EuINiO6 [P312] / DFT (r2SCAN) / nearest-neighbour I–O distance: 1.89 Å / nearest-neighbour Ni–O distance: 2.02 Å / nearest-neighbour Eu–O distance: 2.38 Å
H8MoN2O4 [C2/m] / r2SCAN+rVV10 / density: 2.34 g/cm³; vs experiment: H8MoN2O4 (monoclinic): density = 2.27 g/cm³
Ca3Cu2Si3 (calcium copper silicide) [Cmcm] / DFT (r2SCAN) / plasma frequency ωp: 3.16 eV / rms band velocity at the Fermi level: 4.30 ×10⁵ m/s / resistivity–mean free path product (ρλ): 22.8 ×10⁻¹⁶ Ω m² / ωp,min: 1.91 eV / maximum plasma frequency: 4.34 eV / product of bulk resistivity and mean free path (ρ0λ) along the optimal axis: 13.8 ×10⁻¹⁶ Ω m²
K4Tb3ErS8 (potassium terbium erbium sulfide) [R-3m] / r2SCAN+rVV10 / volume: 25.5 Å³ per atom